Simulation summary

Within r²SCAN, a neutral I vacancy (site 1 of 2) in Sr2TlInI6 (space group R3) (30-atom cell) is found to have an average outward breathing displacement of the defect's nearest neighbours of -0.441 Å and a maximum displacement of a host atom from its unrelaxed position of 1.283 Å.
A neutral Sc-site vacancy (VSc) (next to 6 S) in Sc₄SbS₃ (space group #194) (48-atom supercell) was studied in r²SCAN, where its average outward breathing displacement of the defect's nearest neighbours equals 0.029 Å and its maximum displacement of a host atom from its unrelaxed position equals 0.082 Å.
Within PBEsol, a neutral Al-on-Ga antisite (next to 1 Al, 8 Ga and 3 Y) in YGa4Al (space group Pmma) (48-atom cell) is found to have an average outward breathing displacement of the defect's nearest neighbours of -0.013 Å and a maximum displacement of a host atom from its unrelaxed position of 0.049 Å.
A neutral Cu-on-Mo antisite (next to 12 Al) in Mo2CuAl9 (space group P312) (36-atom cell) was studied in r²SCAN, where its average outward breathing displacement of the defect's nearest neighbours equals 0.030 Å and its maximum displacement of a host atom from its unrelaxed position equals 0.075 Å.
Within r²SCAN, a neutral Au vacancy (next to 5 In and 1 Sb) in Au4In3Sb (space group I4/mmm) (32-atom cell) is found to have an average outward breathing displacement of the defect's nearest neighbours of 0.037 Å and a maximum displacement of a host atom from its unrelaxed position of 0.193 Å.
Neutral antisite Y on the Li sublattice (YLi) (site 1 of 2) in Li₂LaYTe₄ (space group #10) (32-atom supercell) was studied in r²SCAN, where its average outward breathing displacement of the defect's nearest neighbours equals -0.030 Å and its maximum displacement of a host atom from its unrelaxed position equals 0.104 Å.
Within rVV10, a neutral Ge vacancy (site 1 of 3) in Ge3BiGaTe6 (space group Cm) (33-atom cell) is found to have an average outward breathing displacement of the defect's nearest neighbours of -0.042 Å and a maximum displacement of a host atom from its unrelaxed position of 0.258 Å.
A neutral Sc-site vacancy (VSc) (site 4 of 5) in Sc₁₂GaAl₃ (space group #123) (32-atom supercell) was studied in r²SCAN, where its average outward breathing displacement of the defect's nearest neighbours equals -0.039 Å and its maximum displacement of a host atom from its unrelaxed position equals 0.296 Å.
Neutral antisite Zn on the Ni sublattice (ZnNi) (site 1 of 2) in Ni₄ZnO₅ (space group #12) (30-atom supercell) was studied in r²SCAN (remark: not the ground state), where its average outward breathing displacement of the defect's nearest neighbours equals 0.019 Å and its maximum displacement of a host atom from its unrelaxed position equals 0.027 Å.
A neutral Nb-site vacancy (VNb) (site 4 of 6) in Nb₈AsP₇ (space group #38) (32-atom supercell) was studied in r²SCAN, where its average outward breathing displacement of the defect's nearest neighbours equals -0.002 Å and its maximum displacement of a host atom from its unrelaxed position equals 0.103 Å.
A neutral Ti-site vacancy (VTi) in Ti₃Cu (space group #223) (32-atom supercell) was studied in r²SCAN, where its average outward breathing displacement of the defect's nearest neighbours equals -0.047 Å and its maximum displacement of a host atom from its unrelaxed position equals 0.487 Å.
Within r²SCAN, a neutral Al-site vacancy (VAl) in ZrPtCuAl (space group #216) (32-atom supercell) is found to have an average outward breathing displacement of the defect's nearest neighbours of -0.310 Å and a maximum displacement of a host atom from its unrelaxed position of 2.770 Å.